DFT results

LAK on r²SCAN geometries predicts that a Ga atom (bonded to 4 O at 1.82 to 1.88 Å) (the 2nd highest in coupling of 3 such) in a-InGaZnO₄ at a low density of 4.75 g/cm³ (quenched, defect-free, sample ID 2) (remark: such values missed their lab check; a learned potential made the glass) has a NQCC C_Q for Ga-71 of 12.5 MHz.

LAK on r²SCAN geometries predicts that a Ga atom (bonded to 4 O; 3.53 Å from the defect) at an O vacancy (charge +2; the missing O was bonded to 3 Ga; nearest metals Ga at 1.7 Å, Ga at 2.0 Å, Ga at 2.0 Å, Ga at 3.0 Å and Ga at 3.5 Å) in a-Ga₂O₃ (remark: such values missed their lab check; a learned potential made the glass; includes a lasting rearrangement of the glass) has a NQCC C_Q for Ga-71 of 23.8 MHz.

r²SCAN with semicore states predicts that a Ga atom (bonded to 5 O at 1.85 to 1.99 Å) in amorphous In-Ga-Zn oxide (In:Ga:Zn = 2:1:1) (defect-free, quenched sample 6) (remark: such values missed their lab check; a learned potential made the glass) has a NQCC C_Q for Ga-71 of 8.7 MHz.

r²SCAN gives a Ga atom (bonded to 6 O; 3.63 Å from the defect) at interstitial H (charge +1; as a hydroxyl; nearest metals Ga at 2.3 Å, Ga at 2.3 Å, Ga at 2.5 Å, Ga at 2.9 Å and In at 3.2 Å) in amorphous In-Ga oxide (In:Ga = 1:1) (remark: such values missed their lab check; a learned potential made the glass) a NQCC C_Q for Ga-71 of 12.6 MHz and a ηQ of 0.84.

LAK on r²SCAN geometries predicts that a Ga atom (bonded to 5 O at 1.87 to 2.15 Å) in a-In–Ga–Zn–O with cation ratio In:Ga:Zn = 1:1:2 (quenched, defect-free, sample ID 4) (remark: such values missed their lab check; a learned potential made the glass) has a NQCC C_Q for Ga-71 of -12.4 MHz.

HSE06 on r²SCAN geometries gives a Ga atom (bonded to 5 O; 3.87 Å from the defect) at an O vacancy holding one H (charge +1; as H on metal; the missing O was bonded to 1 In and 2 Ga; nearest metals Ga at 1.9 Å, In at 2.0 Å, Ga at 2.9 Å, In at 3.1 Å and Zn at 3.3 Å) in a-In–Ga–Zn–O with cation ratio In:Ga:Zn = 1:2:1 (remark: such values missed their lab check; a learned potential made the glass; includes a lasting rearrangement of the glass) a NQCC C_Q for Ga-71 of 24.1 MHz.

HSE06 on r²SCAN geometries gives a Ga atom (bonded to 5 O; 2.67 Å from the defect) at interstitial H (charge +1; as a hydroxyl; nearest metals In at 2.4 Å, Ga at 2.7 Å, In at 2.7 Å, In at 2.8 Å and In at 2.9 Å) in amorphous ternary oxide containing indium and gallium in a mole ratio of 3 to 1 (remark: such values missed their lab check; a learned potential made the glass; the sign means little, as η is near 1) a NQCC C_Q for Ga-71 of -8.2 MHz.

HSE06 on r²SCAN geometries gives a Ga atom (with a share of the trapped electrons; neighbours O at 1.90, 1.92 and 1.92 Å; nearest metal Zn at 2.45 Å; 1.6 Å from the defect) at an O vacancy (charge 0; the missing O was bonded to 1 Ga and 2 Zn; nearest metals Zn at 1.6 Å, Ga at 1.6 Å, Zn at 2.2 Å, Zn at 2.6 Å and Ga at 3.3 Å) in amorphous In-Ga-Zn oxide (In:Ga:Zn = 1:3:6) (remark: such values missed their lab check; a learned potential made the glass) a NQCC C_Q for Ga-71 of -24.0 MHz and a ηQ of 0.23.

HSE06 on r²SCAN geometries predicts that a Ga atom (bonded to 5 O; 3.94 Å from the defect) at an O vacancy holding one H (charge -1; as H on metal; the missing O was bonded to 1 In and 3 Ga; nearest metals In at 2.0 Å, Ga at 2.1 Å, Ga at 2.2 Å, Ga at 2.4 Å and Ga at 3.2 Å) in amorphous In-Ga oxide (In:Ga = 1:2) (remark: such values missed their lab check; a learned potential made the glass; metals trap two of the electrons, and in HSE06 such forms are almost never as stable as charge +1) has a NQCC C_Q for Ga-71 of 19.4 MHz.

HSE06 on r²SCAN geometries gives a Ga atom (bonded to 5 O; 2.60 Å from the defect) at an O vacancy (charge +2; the missing O was bonded to 1 In, 1 Ga and 1 Zn; nearest metals Zn at 1.7 Å, Ga at 2.0 Å, In at 2.3 Å, Ga at 2.6 Å and Ga at 2.8 Å) in a-In–Ga–Zn–O with cation ratio In:Ga:Zn = 1:3:2 (remark: such values missed their lab check; a learned potential made the glass) a NQCC C_Q for Ga-71 of 18.4 MHz.

r²SCAN predicts that a Ga atom (with a share of the trapped electrons; neighbours O at 1.88, 1.92 and 2.00 Å; nearest metal In at 2.82 Å; 1.39 Å from the defect) at an O vacancy (charge 0; the missing O was bonded to 1 In, 1 Ga and 1 Zn; nearest metals Ga at 1.4 Å, In at 1.8 Å, Zn at 2.5 Å, In at 3.5 Å and In at 3.5 Å) in a-In–Ga–Zn–O with cation ratio In:Ga:Zn = 1:1:4 (remark: such values missed their lab check; a learned potential made the glass) has a NQCC C_Q for Ga-71 of 21.0 MHz and a ηQ of 0.39.

r²SCAN gives a Ga atom (bonded to 4 O at 1.83 to 1.97 Å) in amorphous In-Ga oxide (In:Ga = 1:5) (defect-free, quenched sample 2) (remark: such values missed their lab check; a learned potential made the glass) a NQCC C_Q for Ga-71 of 18.4 MHz and a ηQ of 0.79.

HSE06 on r²SCAN geometries predicts that a Ga atom (bonded to 4 O at 1.81 to 1.89 Å) in a-In–Ga–Zn–O with cation ratio In:Ga:Zn = 2:2:1 (quenched, defect-free, sample ID 4) (remark: such values missed their lab check; a learned potential made the glass) has a NQCC C_Q for Ga-71 of 19.3 MHz.